Simulation summary

| formula | case | functional | remark | result |
|---|---|---|---|---|
| clean monoclinic ZrO2(-111) slab | surface Zr atom (bonded to 6 O, and to O of the adsorbate; 1.3 Å below the adsorbate-free surface's top heavy atom) beside intact adsorbed AlMe2(OiPr), 0.75 nm⁻² coverage | PBEsol ΔSCF on r2SCAN+rVV10 geometries | its lab check passed, but had no case like this; its calibration, in a metal, may not carry over; less sure for a transition metal in a compound | core-level Zr 3d5/2 binding energy (from the vacuum level of the adsorbate-free surface, calibrated to one measured line) 186.45 eV |
| adsorbate-free Cu(111) | Zr atom (bonded to 3 N and 5 C) of intact adsorbed ZrCp(NMe2)3, 0.67 nm⁻² coverage | r2SCAN ΔSCF on r2SCAN+rVV10 geometries | its lab check passed, but had no case like this; its calibration, in a metal, may not carry over; less sure for a transition metal in a compound | core-level Zr 3d5/2 binding energy (from the Fermi level, calibrated to one measured line) 180.87 eV |